First-principles data

rhombohedral BiCsTe₂ [R3̄m] by DD-RSH-CAM -> calculated smallest direct gap 1.812 eV
monoclinic ordered Ta₀.₂₅Nb₀.₇₅B [Cm] by DFT (r2SCAN) -> energy of formation -0.86 eV/atom
Sc4GeSe2P [P2/m] by MACE-MPA-0 (machine-learned potential) -> volume 20.2 Å³/atom
monoclinic MnF₂Cl₂ [P2/c], at a pressure of 4.5 GPa by vdW-DF2 -> largest spin moment on one atom 2.590 μB
tetragonal cadmium diarsenide [I4₁22] by DFT-PBEsol -> volume 24.6 Å³/atom
orthorhombic Hg₂ZnCdSTe₃ [Amm2], -2.4% isotropic strain within the (001) plane by Stillinger-Weber (force field) -> energy relative to the unstrained cell 6.640 meV/atom, mean in-plane stress, positive in tension -1.485 GPa
monoclinic ZnMnHg₂S₂Se₂ [Cm] by hybrid DFT (HSE06) (remark: not the ground state) -> energy of formation -0.64 eV/atom
rhombohedral ScLiTe₂ [R3̄m] by DFT-PBEsol (remark: doubtful) -> static permittivity 24.6